First-principles data

With DFT-PBEsol, we obtain for BaZrN2 (barium zirconium nitride) in R-3m (remark: doubtful: the average over energy may be far from the value at the Fermi level itself, and can even change the other way) a N(E) within ~0.2 eV of EF of 0.184 states/eV per atom. With M11-L, we obtain for FeB4 in Pnnm (-3% biaxial strain in the (001) plane) a N(E) within ~0.2 eV of EF of 0.283 states/eV per atom. With DFT (LDA), we obtain for Ta4HfC3N in Cm a N(E) within ~0.2 eV of EF of 0.430 states/eV per atom. Calculations on GdScSi (gadolinium scandium silicide) in I4/mmm (+4.5% biaxial strain in the (001) plane) with DFT-PBEsol yield a N(E) within ~0.2 eV of EF of 0.964 states/eV per atom, a spin polarization near the Fermi level of 11.51 %, a maximum atom-resolved spin moment of 6.970 μ_B, an E_strained − E_unstrained of 39.72 meV atom⁻¹ and an average in-plane normal stress (+ tensile, − compressive) of 5.944 GPa. Calculations on ZnPbSbF in P4/nmm with OFR2 yield a N(E) within ~0.2 eV of EF of 0.161 states/eV per atom. Calculations on ScPdLiAl intermetallic in F-43m (on the lattice of ScNiLiAl) with BEEF-vdW yield a N(E) within ~0.2 eV of EF of 0.810 states/eV per atom and a ⟨vF⟩ of 2.940 10⁵ m/s. With DFT-PBEsol, we obtain for AuAg8 intermetallic in I4/mmm (+1.5% biaxial strain in the (001) plane) a N(E) within ~0.2 eV of EF of 0.257 states/eV per atom, an E_strained − E_unstrained of 2.109 meV atom⁻¹ and an average in-plane normal stress (+ tensile, − compressive) of 1.366 GPa. Calculations on MgCu2WN4 in I-42m (+1.5% uniaxial strain along [100]) with DFT-PBEsol yield a N(E) within ~0.2 eV of EF of 0.697 states/eV per atom, an E_strained − E_unstrained of 0.671 meV atom⁻¹ and a uniaxial stress σ (positive in tension) of 1.228 GPa.